Cu₃Ir₄Ge₂ (P3̄m1, #164) by MS-PBEl → electronic DOS in a window of about ±0.2 eV centered on the Fermi energy 0.524 states/eV per atom
Ba2SnPbO6 (C2/m), +2% uniaxial strain along [100], other dimensions held by LMBJ → computed band gap Eg 1.18 eV
ordered BeSnP₀.₅As₁.₅ (C2, #5), +1.5% (001) biaxial strain by HSE06 → computed lowest direct bandgap 1.534 eV, energy relative to the unstrained structure 4.312 meV per atom, mean in-plane stress (negative in compression) 2.106 GPa
Ba₂TiTaO₆ (Fm3̄m, #225) by HSE06 → lowest optical-branch frequency at the BZ center (negative for an imaginary mode) 126.0 cm^-1
BaCa₄Zn (P4/mmm, #123) by r2SCAN → electronic DOS in a window of about ±0.4 eV centered on the Fermi energy 1.074 states/eV per atom
Ru2ZrN (Cmmm) by MACE-MPA-0 (machine-learned potential) → volume per atom 13.7 A^3/atom
RuRhZnSn (F4̄3m, #216) by RPA@r²SCAN → E_form -0.39 eV atom⁻¹
ordered Bi₂Se₁.₅S₀.₅Te (Pm, #6) by HSE06+D3(BJ) → computed band gap Eg 1.21 eV